Calculated properties

tetragonal Hf2CN (space group #123) / GGA-PBEsol / density of states within about 0.4 eV of the Fermi level 0.228 states/eV per atom
cubic ZrCu5 (space group #216), neutral Cu vacancy defect (16-fold site), 24-atom host supercell / GGA-PBEsol / density of states within about 0.4 eV of the Fermi level 0.503 states/eV per atom
rhombohedral Sn2Si2GeC3 (space group #160) / r²SCAN / density of states within about 0.4 eV of the Fermi level 0.230 states/eV per atom
rhombohedral Sn5Ge3Si2 (space group #160), Al on the Sn site (next to 3 Ge and 1 Sn), Al doping level: 20% / GGA-PBE (remark: doubtful) / density of states within about 0.4 eV of the Fermi level 0.225 states/eV per atom
ZrTiSe4 (space group P2/m), neutral Zr-on-Ti antisite, 24-atom cell / PBE+D3(BJ) / density of states within about 0.4 eV of the Fermi level 0.238 states/eV per atom
D023 ZrAl3 (space group #139), Hf on the Zr site, Hf doping level: 25% / GGA-PBEsol / density of states within about 0.4 eV of the Fermi level 0.290 states/eV per atom
monoclinic W2SeTe3 (space group #6), Nb on the W site (site 2 of 4), Nb doping level: 25% / PBE+D3(BJ) / density of states within about 0.4 eV of the Fermi level 0.366 states/eV per atom
HgMnO3 (space group Pm-3m) / GGA-PBEsol (remark: doubtful) / density of states within about 0.4 eV of the Fermi level 0.378 states/eV per atom / spin polarisation near the Fermi level 64.16 %
Sn2SiGe3 (space group P3m1), P substituting for Ge (next to 1 Si and 3 Sn), 1 in 12 / r2SCAN+SOC / density of states within about 0.4 eV of the Fermi level 0.146 states/eV per atom
Ti3Se4Te2 (space group P-3m1) / PBE+D3(BJ) / density of states within about 0.4 eV of the Fermi level 0.418 states/eV per atom
TaNb3Se8 (space group P2/m) / GGA-PBE / density of states within about 0.4 eV of the Fermi level 0.645 states/eV per atom
monoclinic Cr2MoWN4 (space group #10) / GGA-PBEsol / density of states within about 0.4 eV of the Fermi level 0.642 states/eV per atom / energy of mixing from CrMoN2 and CrWN2 in the P-3m1 structure -2.431 meV/atom
trigonal Ti3CN2 (space group #164), neutral C antisite on the N site, 24-atom host supercell / GGA-PBE / density of states within about 0.4 eV of the Fermi level 0.342 states/eV per atom
tetragonal Hf3ZrN4 (space group #139), C on the N site (next to 5 Hf and 1 Zr), C doping level: 25% / GGA-PBE / density of states within about 0.4 eV of the Fermi level 0.264 states/eV per atom
delta-HfN, C on the N site, 1 of 16 replaced / LDA / density of states within about 0.4 eV of the Fermi level 0.289 states/eV per atom
trigonal TiPdGe (space group #157), neutral C interstitial, 27-atom host supercell / GGA-PBE / density of states within about 0.4 eV of the Fermi level 0.587 states/eV per atom
monoclinic Ta2Si3C5 (space group #8), P on the C site (site 2 of 5), 1 of 15 replaced / GGA-PBE / density of states within about 0.4 eV of the Fermi level 0.232 states/eV per atom
tetragonal HfZrC2 (space group #123), neutral Zr vacancy defect, 32-atom host supercell / GGA-PBEsol / density of states within about 0.4 eV of the Fermi level 0.253 states/eV per atom
orthorhombic Ta3B4 (space group #71) / r2SCAN+D3(BJ) / density of states within about 0.4 eV of the Fermi level 0.256 states/eV per atom
monoclinic Ni2GeSi (space group #11) / r²SCAN / density of states within about 0.4 eV of the Fermi level 0.292 states/eV per atom
monoclinic Hf2SSeTe2 (space group #8), neutral Se vacancy defect (site 1 of 2), 24-atom host supercell / PBE+D3(BJ) / density of states within about 0.4 eV of the Fermi level 0.355 states/eV per atom
orthorhombic AgAu2In (space group #22) / GGA-PBE / density of states within about 0.4 eV of the Fermi level 0.270 states/eV per atom
orthorhombic ZrSi2 (space group #70) / GGA-PBE / density of states within about 0.4 eV of the Fermi level 0.353 states/eV per atom
rhombohedral SnGe9 (space group #160) / GGA-PBEsol / density of states within about 0.4 eV of the Fermi level 0.073 states/eV per atom
monoclinic Pt8Ge3Si5 (space group #6), Bi on the Ge site (next to 2 Ge and 6 Pt), 1 of 6 replaced / r²SCAN / density of states within about 0.4 eV of the Fermi level 0.282 states/eV per atom
B2 CoAl (space group Pm-3m) / r2SCAN+rVV10 (remark: doubtful) / density of states within about 0.4 eV of the Fermi level 0.386 states/eV per atom
SrCu4As2 (space group R-3m) / r²SCAN / density of states within about 0.4 eV of the Fermi level 0.207 states/eV per atom
monoclinic Ni3Ru5Ge2Si2 (space group #6) / r²SCAN / density of states within about 0.4 eV of the Fermi level 0.729 states/eV per atom / energy of mixing from Ni4GeSi and Ru4GeSi in the Pmn21 structure 18.98 meV/atom
VAl (space group P4/mmm), Ga substituting for Al, 6.25% Ga / GGA-PBE / density of states within about 0.4 eV of the Fermi level 0.772 states/eV per atom
Nb4CP3 (space group P3m1), neutral Nb vacancy (site 7 of 8), 48-atom cell / LDA / density of states within about 0.4 eV of the Fermi level 0.418 states/eV per atom
monoclinic Sr3Mg3N4 (space group #10), neutral H interstitial, 30-atom host supercell / GGA-PBE / density of states within about 0.4 eV of the Fermi level 0.090 states/eV per atom
W2MoN3 (space group P-6m2), neutral N vacancy (next to 3 Mo and 3 W), 24-atom cell / GGA-PBE / density of states within about 0.4 eV of the Fermi level 0.462 states/eV per atom